First-principles data

Crystal	Space group	System	Method	Remark	Result
AuCr<sub>6</sub>Ge<sub>4</sub>	R-3m	-	PBE	-	net magnetization 0.00 μB per atom
C<sub>2</sub>PbSi	Pmm2	-	rev-vdW-DF2	-	DOS near E<sub>F</sub> (about ±0.2 eV) 0.306 states/eV per atom; mean carrier speed at the Fermi energy 7.940 10⁵ m/s
C<sub>3</sub>HfNb<sub>2</sub>	C2/m	C2/m ordering, 39% unlike pairs	r2SCAN	doubtful: it includes the strain energy of another functional's geometry	ΔE relative to the C2/m ordered structure (44% unlike pairs) 4.663 meV/atom
N<sub>5</sub>TiZr<sub>4</sub>	C2/m	-1.5% (001) biaxial strain	PBE	-	volume per atom 11.4 Å³/atom